Simulation summary

With r2SCAN+rVV10, we obtain for the etch step (*O)3Si(CH3) + HCl(g) → (*O)2SiCl(CH3) + *OH (HCl breaking the Si-O back bond) on α-cristobalite SiO₂(101) surface with 4.9 single silanols/nm² (1.63 nm² cell) a ΔZPE‡ (relative to the adsorbed state) of 0.06 eV, a change in zero-point energy from the separated reactants to the transition state of 0.12 eV, a change in zero-point energy upon adsorption, before reaction of 0.05 eV and a zero-point energy correction to the reaction energy relative to the separated reactants of 0.11 eV.
Calculations on the etch step (*O)(*Si)(*SiCl)SiCl + HCl(g) → (*O)(*SiCl)SiCl2 + *SiH (HCl breaking the Si-Si back bond; O inserted in one of its back bonds) on (2×1)-reconstructed Si(100) surface with each dimer atom capped by a single Cl (1.18 nm² cell) with r2SCAN+rVV10 yield a ΔZPE‡ (relative to the adsorbed state) of -0.07 eV, a change in zero-point energy from the separated reactants to the transition state of -0.05 eV, a change in zero-point energy upon adsorption, before reaction of 0.02 eV and a zero-point energy correction to the reaction energy relative to the separated reactants of 0.07 eV.
With r2SCAN+rVV10, we obtain for the etch step (*Ge)(*GeH)(*Si)SiF + HF(g) + H2O(g) → (*Ge)(*GeH)SiF2 + *SiH + H2O(g) (HF breaking the Si-Si back bond, with H2O as the proton's relay) on (2×1)-reconstructed Si₀.₅Ge₀.₅(100) surface with each dimer atom terminated by one hydrogen atom (at the Si that starts bonded to F at 1.61, Si at 2.36, Ge at 2.40 and Ge at 2.46 Å, whose 2.36 Å bond breaks, 1.22 nm² cell) (remark: one random arrangement of the alloy) a ΔZPE‡ (relative to the adsorbed state) of -0.05 eV, a change in zero-point energy from the separated reactants to the transition state of 0.11 eV, a zero-point vibrational energy (ZPVE) correction to the coadsorption energy of the two unreacted molecules of 0.16 eV and a vibrational zero-point energy of the separated products relative to that of the separated reactants of 0.02 eV.